First-principles data

bilayer of WSSe (Se-W-S from the bottom) on MoSe2 midway between AbA BaB and AbA CbC stacking, stacking notation starts at the bottom, capitals mark anions, common in-plane lattice imposed on the layers | r2SCAN+rVV10 (remark: not checked against measurements) | energy relative to AbA BaB stacking: 23.37 meV per unit cell | interlayer spacing between the facing atomic planes: 3.422 Å | electrostatic potential step (vacuum above minus below): -672.1 mV
dangling bond of N3≡Ga• type near the GaN(1-100)/SiO2 interface, 0.7 Å into the GaN from interface 2, total charge 0, reaction: Ga• + H2 → Ga-H + H | r²SCAN (remark: one path at one site in one model; a doubtful saddle; no saddle lies above both ends; not checked against measurements) | forward barrier: 1.22 eV
loss of one H atom from adsorbed CH3N(CH2)CH2 to the Ni(111) surface, leaving CH3N(CH)CH2* and H* | optB88-vdW//rev-vdW-DF2 (remark: the same calculation in rev-vdW-DF2 missed its lab check) | activation barrier from the adsorbed reactant: 0.60 eV
H2O on Si0.5Ge0.5(100)-(2×1):H, one H on every dimer atom, undissociated, 0.82 molecules/nm² | r2SCAN+rVV10 (remark: not checked against measurements; one random arrangement of the alloy) | adsorption energy (negative if bound): -0.26 eV
anatase TiO2, aluminum on the titanium site neighboring an oxygen monovacancy, most stable geometry for each charge state | HSE (remark: not checked against measurements) | change in formation energy at a hydrostatic volume change of -1.5% (charge +1, Fermi level at the valence band top): 73 meV | change in formation energy at -1% strain under uniaxial stress along [100] in the most favourable orientation (charge +1, Fermi level at the valence band top): -84 meV
cubic AuAl2 (Fm-3m), interstitial carbon (C_i) diffusion, in 1 bar CH4 + 1 bar H2, dilute limit assumed, compound phases excluded | PBEsol + harmonic transition-state theory on rescaled r2SCAN geometries and vibrations (remark: not checked against measurements) | log10 of the permeability in atoms/(m s) (100 °C): -38.0 | log10 of the permeability in atoms/(m s) (400 °C): -8.5 | log10 of the permeability in atoms/(m s) (800 °C): 5.5
bare Ru(0001), inhibitor layer of hexafluoroacetylacetone (enol) (bound by Hhfac → C5HO2F6* + ½ H2), 1.57 nm² cell, 0.6 molecules per nm² | r2SCAN+rVV10 | fraction of the surface covered by the molecules' van der Waals spheres: 0.28 | diameter of the widest opening: 7.8 Å | mean height of the molecules' top atoms above the surface: 4.3 Å
aqueous half-reaction [CuF2(H2O)4] + e⁻ ⇌ [CuF2]⁻ + 4 H2O | ωB97M-V/SMD//B3LYP-D4 with no outer waters and a literature proton hydration energy (remark: this method missed its lab check; the method's mean absolute error on like measurements is 0.49 V) | standard reduction potential vs SHE: 0.39 V